1. Mg3ZnSe4 (R-3m): r²SCAN effective mass of electrons 0.28 m₀
2. Cs2TlInTe2 (Pm), 1 + 1 superlattice: r²SCAN (remark: doubtful: two programs disagree under PBEsol) effective mass of electrons 0.90 m₀
3. Au2MgSiSe4 (I-42m): r²SCAN (remark: doubtful: the gap is so narrow that the bands may be inverted) effective mass of electrons 0.06 m₀
4. NbBiBa2O6 (C2/m): LDA (remark: doubtful) effective mass of electrons 0.51 m₀
5. ZnHgMg2Cd2S6 (Cm): GGA-PBEsol effective mass of electrons 0.17 m₀
6. VRb3Se4 (I-43m): GGA-PBEsol effective mass of electrons 1.04 m₀
7. PoTe3Cl4 (Cm): LDA (remark: doubtful: it relaxed to a cell whose proportions differ from the given one's by over 8%) effective mass of electrons 0.23 m₀
8. Ga2Ge2O7 (C2/m): LDA effective mass of electrons 0.27 m₀
9. ordered Mg0.25Hg0.25Zn0.25Cd0.25Te (Cm): LDA effective mass of electrons 0.07 m₀
10. Sr5MgO6 (C2/m): HLE17 (remark: doubtful) effective mass of electrons 0.62 m₀
11. Bi2SrBaO2S3 (Cm): OFR2 (remark: doubtful) effective mass of electrons 0.48 m₀
12. ordered CuSn0.5Si0.5S2 (I-42m): HSE06 effective mass of electrons 0.57 m₀
13. ZnGdAsO (R-3m): HSE06 (remark: doubtful) effective mass of electrons 0.65 m₀
14. AgScSnS4 (Imma): r²SCAN effective mass of electrons 0.20 m₀
15. ordered BaGaAlSe2.5S1.5 (P1): r2SCAN+D4 effective mass of electrons 0.36 m₀
16. YLiTe2 (R-3m): r²SCAN effective mass of electrons 0.41 m₀
17. half-Heusler CaLiP: TASK effective mass of electrons 0.66 m₀
18. ordered MgSe0.5Te0.5 (R-3m): AM05 effective mass of electrons 0.24 m₀
19. TaCs2OBr5 (I4mm): r²SCAN (remark: doubtful) effective mass of electrons 1.38 m₀
20. RhNaTe2 (R-3m): GGA-PBEsol (remark: doubtful: the gap is so narrow that the bands may be inverted) effective mass of electrons 0.18 m₀
21. K2SrCdCl6 (Fm-3m): optB88-vdW effective mass of electrons 0.39 m₀
22. ordered Mg0.5Zn0.5Ga2O4 (R3m): r2SCAN+D3(BJ)-ATM effective mass of electrons 0.27 m₀
23. Ag2Ba2Se3 (C2/m): r2SCAN+D3(BJ)-ATM effective mass of electrons 0.22 m₀
24. GaCa2SbO6 (I4/m): r2SCAN+D3(BJ) effective mass of electrons 0.35 m₀